First-principles data

According to HSE06, the (010) surface of PtSn2 in P21/c (9.9 Å film) (remark: doubtful) has a density of states within about 0.2 eV of the Fermi energy of 0.387 states/eV per atom.
According to PBEsol, a (010)-oriented Sr₂ZnAl₃ surface in Cm, #8 (11.7 Å film) has a density of states within about 0.2 eV of the Fermi energy of 0.618 states/eV per atom.
According to SOGGA, a (11-20) film of RbTeF6 (about 8 Å thick (on the ordered crystal's own axes), with Cl for the outermost F) (remark: doubtful: the average over energy may be far from the value at the Fermi level itself, and can even change the other way) has a density of states within about 0.2 eV of the Fermi energy of 0.679 states/eV per atom.
According to LDA, a (110)-oriented ZrCoNiSn surface in F-43m, #216 (6.6 Å film) has a density of states within about 0.2 eV of the Fermi energy of 0.803 states/eV per atom.
According to HISS, a (10-10)-oriented Co₂AuCuSn₄ surface in P-3m1, #164 (7.0 Å film) has a density of states within about 0.2 eV of the Fermi energy of 0.346 states/eV per atom.
According to r2SCAN, Hf₃Zr₃AuSb₂ in P-62m, #189 has a density of states within about 0.2 eV of the Fermi energy of 0.544 states/eV per atom.
At the HSE06 level, a (010)-oriented V₆Mo₂Mn surface in C2/m, #12 (8.5 Å film) shows a density of states within about 0.2 eV of the Fermi energy of 0.666 states/eV per atom.
At the PBEsol level, a (110)-oriented La₃ScZn₄ surface in P4/mmm, #123 (7.4 Å film) (remark: doubtful) shows a density of states within about 0.2 eV of the Fermi energy of 1.033 states/eV per atom.
According to vdW-DF-cx, a (11-20)-cut slab of CaCu₂Al (about 10 Å thick, with Sn for the outermost Al) has a density of states within about 0.2 eV of the Fermi energy of 0.437 states/eV per atom.
At the HSE06 level, the (010) surface of Pd3Au4Cu in C2/m (10.0 Å film) (remark: doubtful) shows a density of states within about 0.2 eV of the Fermi energy of 0.207 states/eV per atom.
According to r2SCAN+D3(BJ)+SOC, the (11-20) surface of CaPtP in P-6m2 (10.0 Å film) (remark: doubtful) has a density of states within about 0.2 eV of the Fermi energy of 0.383 states/eV per atom.
At the TM level, Sc₂Co₂Si in Immm, #71 shows a density of states within about 0.2 eV of the Fermi energy of 0.892 states/eV per atom.